Calculated properties

1. V_Ga near the interface of Si₃N₄ on polar Al₀.₂₅Ga₀.₇₅N surfaces, in the Al₀.₂₅Ga₀.₇₅N layer, 3.2 Å from its metal-polar (0001) boundary with Si₃N₄ (interface 1): TASK (remark: one site in one model; one charge is only metastable; the defect moves or rebonds away from this site; the same calculation in HSE06 missed its lab check) Fermi level position above the Al₀.₂₅Ga₀.₇₅N VBM where the stable charge state changes between +4 and +3 -0.23 eV
2. the gas-phase dissociation WF5(NiPr2)⁻ → WF5⁻ + NiPr2: ωB97M-V//ωB97X-D3(BJ) (remark: not checked against measurements) dissociation energy at 0 K 3.26 eV
3. monoclinic hafnium oxide in P2₁/c, Sc_Hf–S_O complex, charge +1, on the O site with 3 Hf at 2.04 to 2.14 Å, atom: O with 1 S at 1.70 Å, 2 Hf at 2.14 to 2.22 Å and 1 Sc at 2.27 Å, 1.7 Å from the defect: r2SCAN meta-GGA net Bader charge on O in the ground state -1.19 e, change in O Bader charge relative to the perfect crystal 0.10 e
4. reaction Mo(CH3C(CH2)(CH3)N)((CH3)3CN)(N(CH3)2)2* → Mo((CH3)3CN)(N(CH3)2)2* + CH3C(CH2)(CH3)N* on Mo/N-terminated β-Mo2N(001): r2SCAN+rVV10//rev-vdW-DF2 (remark: this method puts whole depositions too far uphill) reaction energy relative to isolated adsorbed species, without coadsorbate interactions 0.05 eV
5. product complex (PC) for the abstraction MoOCl₃(g) + SiCl₃(g) → MoOCl₂(g) + SiCl₄(g), multiplicity = 3: PBE0-D3(BJ)//ωB97X-D3(BJ) (remark: not checked against measurements) enthalpy minus the summed enthalpies of the isolated reactants, all at 298 K -134.1 kJ/mol
6. cassiterite (tin dioxide), N_O–Ga_Sn complex, charge -1, spin 1/2, about C2v symmetry, nucleus: Sn with 5 O at 2.07 to 2.09 Å and 1 N at 2.11 Å, 2.11 Å from the atom with the most spin, mean of 2 alike: r2SCAN on HSE06 geometries (remark: the isotropic part lacks core polarization) ¹¹⁹Sn isotropic hyperfine parameter 472 MHz, anisotropic ¹¹⁹Sn hyperfine coupling constant b (A∥ = a + 2b) 11.8 MHz
7. Hf(cyclo[C(CH2)CHCHCHCH])(CH3O)(MeCp)(CH3) adsorbed on Si-terminated HfSi(210) (axes b < c < a): rev-vdW-DF2 (remark: an adsorbate's ring lies on the surface, and has nearly left its metal) d(Hf_ads–Si_surf), shortest 2.83 Å, shortest Hf_ads–Hf_surf distance 3.31 Å, d(C_ads–Hf_surf), shortest 2.31 Å, d(H_ads–Hf_surf), shortest 2.24 Å, d(O_ads–Hf_surf), shortest 2.11 Å, longest Hf-C bond length in the adsorbate 2.61 Å
8. amorphous-phase Ga₂O₃, O atom (bonded to 3 Ga; 3.68 Å from the defect) at interstitial H (charge +1; as a hydroxyl; nearest metals Ga at 2.5 Å, Ga at 2.5 Å, Ga at 2.7 Å, Ga at 2.9 Å and Ga at 3.1 Å): LAK on r2SCAN geometries (remark: such values missed their lab check; a learned potential made the glass) ¹⁷O quadrupole coupling C_Q (eQV_zz/h) 4.38 MHz
9. aluminum nitride, S_N–B_Al complex, q = 0, S = 1/2, approximate Cs symmetry: DD-PBE0 on HSE06 geometries (remark: this charge is never the stable one) net unpaired spin on all aluminum atoms combined 0.28 electrons, net unpaired spin on all boron atoms combined 0.47 electrons, net unpaired spin on all nitrogen atoms combined 0.24 electrons, net unpaired spin on all sulfur atoms combined 0.01 electrons
10. H₂* on I-precovered Mo(321), 6.3 I nm⁻², in-plane cell area 1.11 nm²: RPBE//rev-vdW-DF2 (remark: the same calculation in rev-vdW-DF2 missed its lab check on clean surfaces; an adsorbed state may be short-lived) adsorption energy, with more negative values meaning stronger binding 0.01 eV
11. Br-terminated Si(001)-(2×1), neutral N atom on Si's site, A = 2.36 nm² per surface cell: RPBE//r2SCAN+rVV10 (remark: r2SCAN+rVV10 missed its lab check) segregation energy from the ninth atomic layer to the top atomic layer, with that site's Br released to the gas as ½ Br₂, negative if favourable -0.88 eV
12. polar orthorhombic (Pca21) Hf₀.₅Zr₀.₅O₂ with Ba on 6.25% of the cation sites and compensating vacancies on 3.12% of the O sites, (111)-oriented film at +2% epitaxial strain, biaxial, one Hf₁₅Zr₁₅Ba₂O₆₂ special quasirandom structure, uniform switching through the Pbcm phase, oxygen ions passing through the cation planes: HSE06 on r2SCAN+rVV10 geometries (remark: not checked against measurements; the polar phase is strongly distorted) barrier height for polarization switching 158.6 meV per formula unit
13. (011̄2) GaF₃ at the fivefold site, ligand transfer F* + Ga(NMe2)3 → NMe2* + GaF(NMe2)2, which hands NMe2 to a top Ga atom (originally bonded to 5 F), surface area of 2.01 nm² per cell: HSE06-D3(BJ)//r2SCAN+rVV10 (remark: r2SCAN+rVV10 missed its lab check on barriers; a higher saddle may lie on the way; a lower path may exist; the saddle may be that of another motion) energy barrier from the adsorbed state 1.29 eV, transition-state energy relative to the separated reactants -1.86 eV, activation energy of the reverse reaction, measured from the adsorbed products 0.65 eV
14. an O vacancy near the interface of amorphous Al2O3 on amorphous InGa3Zn2O8, 0.7 Å into the amorphous Al2O3 from interface 1: r2SCAN meta-GGA (remark: one site in one model; one charge is only metastable; includes a wider rearrangement of the stack; an unsure charge correction; a lower structure may be missing; the same calculation in HSE06 missed its lab check) (+2/+1) charge transition level above the a-InGa₃Zn₂O₈ VBM 3.73 eV, (+2/0) charge transition level above the a-InGa₃Zn₂O₈ VBM 3.09 eV
15. alpha-Al2O3 in R-3c, Zr on Al's site next to interstitial H, charge +1, spin 1/2, about C1 symmetry, nucleus: Zr with 1 H at 1.93 Å and 6 O at 1.99 to 2.14 Å, part of the defect, 1.93 Å from the atom with the most spin: HSE06 hybrid DFT (remark: this charge is never the stable one; the isotropic part is numerically unsure by about 3 MHz; the isotropic part lacks core polarization) a_iso(⁹¹Zr) -57.7 MHz
16. Si–Ge bond oxidation in SiH₂(GeH₃)-GeH₃ (SiGe cluster model) by aqueous HOCl, 3 additional explicit water molecules, 1 M etchant, single-step oxidation: ωB97M-V/C-PCM//B3LYP-D4 (remark: this method missed its lab check) Gibbs free energy of association of the separated reactants into the reactant complex at 25 °C 37.6 kJ/mol, Gibbs energy of the transition state relative to the separated reactants (Si-O forms, Ge-O forms, Si-Ge breaks, O-Cl breaks and H transfer, 25 °C) 121.2 kJ/mol, ΔG(separated reactants → product complex) at 25 °C -335.3 kJ/mol
17. (110) facet of α-PdCl₂, top Pd atom (originally bonded to 4 Cl) carrying 2 CF3COO (the surface has 2 Cl fewer), surface area of 1.55 nm² per cell: r2SCAN+rVV10 atoms-in-molecules (AIM) Bader charge of Pd 0.86 e, Σq_Bader over the ligands -1.12 e, Δz(Pd), outward positive 0.93 Å, shortest Pd–surface bond length 2.29 Å, number of bonds anchoring the palladium atom to the surface that remain 2
18. tetragonal Ru₂Al₃ in I4/mmm, Ca_Al defect, energetically preferred site among the inequivalent ones: RPBE on r2SCAN geometries (remark: not checked against measurements) solution energy of Ca relative to bulk Ca and bulk Al 2.90 eV
19. second intermediate in Zr–O bond cleavage of Zr(OH)₃-OZr(OH)₃ (ZrO₂ cluster model) by H₃PO₄ in water, 1 further explicit water, etchant at 1 mol/L, a path on which the metal first binds the new group; at this point: with the bond whole and a new group other than water on the metal: ωB97M-V/SMD//B3LYP-D4 Wiberg bond index of the Zr–O bond to the leaving group 0.36, partial charge on the central Zr from IAO population analysis 1.78 e, IAO partial charge of the leaving oxygen atom -0.81 e
20. (0001)-oriented wurtzite-phase ZnO, surface-hydroxylated to 5.6 bridging OH groups/nm², surface O atom (bonded to 2 Zn, and to Sn of the adsorbate; 0.2 Å above the adsorbate-free surface's top heavy atom) beside the adsorbed product of the step O-Sn(OMe)3* + H2O → O-Sn(OH)(OMe)2* + MeOH (earlier: Sn(OMe)4 monomer binds at O-H and loses OMe as MeOH), surface coverage 0.92 nm⁻²: HSE06 ΔSCF on r2SCAN+rVV10 geometries (remark: its lab check passed, but had no case like this; the slab has an unscreened polarization field; the slab's own field lowers the top's lines by roughly 0.2 eV against the substrate's; the product may have lower forms) EB(O 1s) (adsorbate-free surface E_vac = 0, calibrated to one experimental line) 532.72 eV, oxygen 1s core-electron binding energy shift (ΔCEBE) from the same level in the substrate -0.39 eV
21. aqueous-phase rupture of the Si–O linkage by H2O, facilitated by H₃PO₄, in tin silicate modeled as the cluster Si(OH)₃-OSn(OH)₃, 3 added explicit waters, c(etchant) = 1 mol/L, associative path instead of the lowest path located: ωB97M-V/C-PCM//B3LYP-D4 (remark: this method missed its lab check; the metal has fewer neighbors than in many solids, so may react far more easily than its film; the metal may hold too few waters; forms with a further bridge, which can be much lower, were left out) largest free energy barrier at 25 °C measured from the reactants or any preceding minimum 68.3 kJ/mol
22. Cu(100) (clean surface), surface Cu atom (bonded to 8 Cu, and to I of the adsorbate; 0.1 Å above the adsorbate-free surface's top heavy atom; one of 6 alike) beside reacted SiH2I2 (split into SiH2 (on Cu) and 2 × I (on Cu)), surface coverage 0.99 nm⁻²: r2SCAN ΔSCF on r2SCAN+rVV10 geometries (remark: its lab check passed, but had no case like this; other products may be lower) Cu 2p3/2 core-level binding energy (CLBE, Fermi-level reference, aligned to one measured peak) 932.58 eV, copper 2p3/2 core-electron binding energy shift (ΔCEBE) from the same level in the substrate -0.22 eV, Cu 2p3/2 CLS in the initial-state approximation, relative to the substrate peak -0.51 eV, ΔBE_final(Cu 2p3/2) vs. substrate peak 0.29 eV
23. AP-stacked bilayer SnS₂ along the sliding path from AbC AcB to AbC BaC, 8 GPa out-of-plane compression, bottom-to-top site notation, anions capitalized: rev-vdW-DF2 (remark: not checked against measurements; this method probably binds layers somewhat too strongly) interlayer sliding barrier 92.43 meV per unit cell, area-normalized sliding barrier 7.897 meV Å⁻²
24. clean CoSi₂(111) with the surface stacking sequence Si/Co/Si, surface Si atom (bonded to 3 Co and 3 Si, and to Cl of the adsorbate; level with the adsorbate-free surface's top heavy atom; one of 3 alike) beside reacted WCl6 (split into Cl5W (on Co and Si) and Cl (on Si)), surface coverage 0.91 nm⁻²: r2SCAN on r2SCAN+rVV10 geometries (remark: other products may be lower) net Bader charge of the silicon atom in the ground state 0.97 e, Bader charge of Si with the core hole (hole charge included) 0.01 e, initial-state ΔBE(Si 2p3/2) range across like atoms (max − min) 0.09 eV